Computed values

| formula | system | functional | remark | initial-state In 1s binding-energy shift (relative to its element's mean in the defect-free film) [eV] | initial-state In 1s binding-energy shift (relative to the same atom without the defect) [eV] |
|---|---|---|---|---|---|
| amorphous InGaZnO4 | In atom (bonded to 5 O; 3.79 Å from the defect) at an O vacancy holding two H (charge +2; as one H on metal and a hydroxyl; the missing O was bonded to 2 In and 1 Zn; nearest metals In at 2.0 Å, In at 2.3 Å, Zn at 2.7 Å, Ga at 3.4 Å and Ga at 3.6 Å) | r²SCAN | not checked against measurements; a learned potential made the glass; the structure isn't a minimum in HSE06; without the cell's charged background, about 0.2 eV higher per unit of positive charge; with the core hole its sign may differ | -0.06 | -0.13 |